DFT results

When a neutral In-on-Te antisite (In_Te) in In2CTe (R3m) ((0001) biaxial strain ε = -1% (indexed on the ordered crystal's axes), 28 atoms per cell, elemental reference states) is calculated with PBE+D3, the ΔEf is 1.28 eV.
We ran r2SCAN+D3(BJ) on a neutral vacant Te site (Va_Te) (site 4 of 5) in BiSb3SeTe5 (Cm) (30-atom simulation cell, with respect to the elemental phases) (remark: doubtful: it includes the strain energy of another functional's geometry) and found that its ΔEf is 1.61 eV.
We ran DFT-LDA on a neutral Al-on-Zr antisite (Al_Zr) (8-fold site) in Al3Zr4 (Cmmm) (28-atom simulation cell, Al-rich chemical potentials) (remark: doubtful: it includes the strain energy of another functional's geometry) and found that its ΔEf is 0.16 eV.
When a neutral vacant Ca site (Va_Ca) in fluorite calcium difluoride (24-atom simulation cell, Ca-rich chemical potentials) is calculated with GGA-PBEsol, the ΔEf is 13.96 eV.
When neutral interstitial Hf (Hf_i) in t-hafnium(IV) oxide (24-atom supercell at -3% equibiaxial strain parallel to (001), O-rich growth conditions) is calculated with GGA-PBEsol (remark: doubtful), the ΔEf is 16.62 eV.
We ran GGA-PBE on a neutral In-on-Pt antisite (In_Pt) in InPt4La (F-43m) (24-atom simulation cell, with respect to the elemental phases) (remark: doubtful: it includes the strain energy of another functional's geometry) and found that its ΔEf is 1.21 eV.
We ran GGA-PBE on a neutral vacant N site (Va_N) (next to 1 Al and 3 Ga) in ordered Ga0.5Al0.5N (P3m1) (32-atom simulation cell, with respect to the elemental phases) and found that its ΔEf is 3.65 eV.
When a neutral Cu vacancy in NiCuSi (F-43m) (24-atom cell, from the pure elements) is calculated with vdW-DF (remark: doubtful: it includes the strain energy of another functional's geometry), the ΔEf is -2.19 eV.